Computed values

Calculations on Rh_Ir in IrY₂Si₂ (C2/m, No. 12) (substituted fraction x = 1/6) with LDA (remark: doubtful: it includes the strain energy of another functional's geometry) yield a substitutional energy of 0.00 eV.
Calculations on Cl_Te (site 1 of 4) in ordered Cd₀.₆₂₅Hg₀.₃₇₅Se₀.₅Te₀.₅ (Pm, No. 6) (substituted fraction x = 1/8) with r2SCAN (remark: doubtful) yield a substitutional energy of -0.11 eV.
Calculations on Rh_Sn in stannite-type SnHgCu₂Te₄ (substituted fraction x = 1/4) with MACE-MPA-0 (machine-learned potential) yield a substitutional energy of 0.77 eV.
With r2SCAN+rVV10, we obtain for Mo_W in WVGeSi₃ (Amm2, No. 38) (substituted fraction x = 1/6) a substitutional energy of -0.46 eV.
Calculations on Ag_Cu in Cu₄Nb₄TaSi₄ (I4/m, No. 87) (substituted fraction x = 1/8) with r2SCAN+rVV10 (remark: doubtful: it includes the strain energy of another functional's geometry) yield a substitutional energy of 1.08 eV.
With PBEsol, we obtain for La_Ti in Cu3Au-type Ir₃Ti (substituted fraction x = 1/8) a substitutional energy of 3.22 eV.
Calculations on P substituting for Sb in Sb2Se2Te (R-3m) (1 in 14) with PBEsol (remark: doubtful: it includes the strain energy of another functional's geometry) yield a substitutional energy of 0.85 eV.
With LDA, we obtain for V substituting for Zn in Hg3ZnTe4 (R3m) (1 in 4) (remark: doubtful: it includes the strain energy of another functional's geometry) a substitutional energy of 1.52 eV.
With MACE-MPA-0 (machine-learned potential), we obtain for Mn_Co (next to 4 B, 2 Co and 9 Ni) in Ni₃Co₄FeB₄ (Amm2, No. 38) (substituted fraction x = 1/12) a substitutional energy of -0.12 eV.
With PBEsol, we obtain for Ge_Sn in SnIn₂Te (I4̄2d, No. 122) (substituted fraction x = 1/8) a substitutional energy of 0.05 eV.
Calculations on Ga_B in CoFe₄B₂Si (Fmmm, No. 69) (substituted fraction x = 1/8) with optPBE-vdW (remark: doubtful: it includes the strain energy of another functional's geometry) yield a substitutional energy of 1.94 eV.
With TM, we obtain for Se_Te in CuBa₂TeO₆ (I4/mmm, No. 139) (substituted fraction x = 1/4) (remark: doubtful: it includes the strain energy of another functional's geometry) a substitutional energy of 2.60 eV.
With r2SCAN+rVV10, we obtain for Pd_Ni in Ni₃Si (Pm3̄m, No. 221) (substituted fraction x = 1/24) (remark: doubtful: it includes the strain energy of another functional's geometry) a substitutional energy of 0.49 eV.
Calculations on Ag_Rh in SnPtRhSc (I4̄m2, No. 119) (substituted fraction x = 1/8) with PBEsol yield a substitutional energy of 1.36 eV.
Calculations on Ta_Ti (5-fold site) in Ti₅P₃ (P6₃/mcm, No. 193) (substituted fraction x = 1/20) with HSE06 yield a substitutional energy of 0.65 eV.
Calculations on As_Cu in CuBa₂O₃ (Immm, No. 71) (substituted fraction x = 1/5) with HSE06 yield a substitutional energy of -1.96 eV.
Calculations on Zn substituting for Ga in GaAl2Sb3 (P2) (1 in 4) with r2SCAN yield a substitutional energy of 0.58 eV.
Calculations on As_Sb in Pd₂ZrSb (P6₃/mmc, No. 194) (substituted fraction x = 1/8) with MACE-MPA-0 (machine-learned potential) yield a substitutional energy of 0.27 eV.
With LAK, we obtain for Zr_Y in Ir₂YSi₂ (Cmme, No. 67) (substituted fraction x = 1/6) (remark: doubtful: it includes the strain energy of another functional's geometry) a substitutional energy of 0.57 eV.
With MACE-MPA-0 (machine-learned potential), we obtain for Au_Rh in RhIr₉Mn₂ (P4/mmm, No. 123) (substituted fraction x = 1/4) a substitutional energy of 1.53 eV.
With BEEF-vdW, we obtain for P_Sb in TaZr₅Sb₂ (C2/c, No. 15) (substituted fraction x = 1/8) (remark: doubtful: it includes the strain energy of another functional's geometry) a substitutional energy of -0.44 eV.
With SOGGA, we obtain for Bi_Si in ordered CaGe₀.₅Si₀.₅N₂ (I4̄, No. 82) (substituted fraction x = 1/4) (remark: doubtful: it includes the strain energy of another functional's geometry) a substitutional energy of 6.60 eV.
Calculations on Ni_Al in Al₃Pd₂Y (P6/mmm, No. 191) (substituted fraction x = 1/18) with r2SCAN yield a substitutional energy of 0.76 eV.
With HSE06, we obtain for S substituting for As (next to 2 B) in In2GaBAs4 (Pmm2) (1 in 16) (remark: doubtful: it includes the strain energy of another functional's geometry) a substitutional energy of -0.55 eV.